First-principles data

With r2SCAN+SOC, we obtain for Zr₆RuInSi (zirconium ruthenium indium silicide) (P6̄) a V/N of 20.9 Å3/atom. Calculations on HfZr₂N (hafnium zirconium nitride) (Immm) with DFT (PBEsol) yield a heat of formation of -1.01 eV atom⁻¹. Calculations on Na₅HCl₄ (R3̄m) with DFT (PBEsol) yield a calculated band gap of 3.72 eV. Calculations on Cu₂HgSnS₄ (copper mercury tin sulfide) (I4̄2m) with DFT (PBEsol) yield a heat of formation of -0.35 eV atom⁻¹. Calculations on ZrMoWO₈ (zirconium molybdenum tungsten oxide) (Cm) with HSEsol yield a calculated band gap of 4.13 eV. Calculations on a neutral In interstitial (Inᵢ) in Hf₄InC₂As (P6̄m2) (32-atom supercell, elemental reference states) with PET-OMAD-S (machine-learned potential) yield a formation energy of 2.73 eV. With optB88-vdW, we obtain for Ge replacing Sn (GeSn) (site 1 of 2) in MoReSn₂S₈ (molybdenum rhenium tin sulfide) (P1) (site fraction 1/6) (remark: doubtful: it includes the strain energy of another functional's geometry) a substitution energy of 0.18 eV. Calculations on CrRh3 (Pm-3m) with r2SCAN-L yield a density of states within about 0.2 eV of the Fermi energy of 1.034 states/eV per atom, a mean carrier speed at the Fermi energy of 4.745 10⁵ m/s, a spin polarization around the Fermi energy of 26.84 % and a largest local magnetic moment (spin contribution) of 2.301 μ_B. With DFT-LDA, we obtain for the (10-10) surface of Mn2Ge (P63/mmc) (14.2 Å film) a net spin moment of 1.26 Bohr magnetons per atom. Calculations on the (101̄0) face of Cd₂ZnSe₃ (cadmium zinc selenide) (P31m) (18.8 Å thick film) with r2SCAN meta-GGA yield an average nearest-neighbour interatomic distance of 2.515 Å, a film thickness t from the outermost nuclear positions of 17.44 Å and a shortest interatomic distance of 2.375 Å. With r2SCAN meta-GGA, we obtain for Ag8Al (I4/mmm) an a-axis lattice constant of 8.640 Å, a cell length c of 4.103 Å, a ρ_calc of 9.651 g/cm³, an average nearest-neighbour interatomic distance of 2.845 Å and a shortest interatomic distance of 2.829 Å. Calculations on the (100) face of HfTaN (hafnium tantalum nitride) (P4/nmm) (4.9 Å thick film) with vdW-DF-cx yield a work function of 2.90 eV. With HISS, we obtain for the (110) surface of MgNb2Rh3 (P4/mmm) (6.2 Å film) a density of states within about 0.2 eV of the Fermi energy of 0.528 states/eV per atom. Calculations on Ni replacing Cr (NiCr) in NaCrSe₂ (sodium chromium selenide) (P3̄m1) (site fraction 1/9) with SCAN+rVV10 yield a calculated max. energy gap near E_F of 1.169 eV and a calculated energy of the lowest unoccupied state relative to the highest occupied state of 0.000 eV. With DFT (PBEsol), we obtain for Ga replacing Si (GaSi) (site 1 of 4) in HfW₂TiSi₄ (hafnium tungsten titanium silicide) (Pm) (site fraction 1/16) a substitution energy of 0.84 eV. Calculations on a pyrite-type SiN₂(001) slab (11.1 Å thick film) with HSEsol yield an ionization potential (IP) of 6.72 eV.